DFT results

crystal	space group	case	functional	quadrupole coupling eQVzz/h of ²⁷Al [MHz]	net spin on the atom (in its Voronoi cell) [electrons]
wurtzite AlN	P63mc	Zn on Al's site next to Zn on Al's site, charge +1, spin 3/2, about Cs symmetry, nucleus: Al with 4 N at 1.87 to 1.91 Å, 1.91 Å from the atom with the most spin, mean of 2 alike, the lower in isotropic coupling's size of 2 such	r2SCAN on HSE06 geometries	4.33	-0.003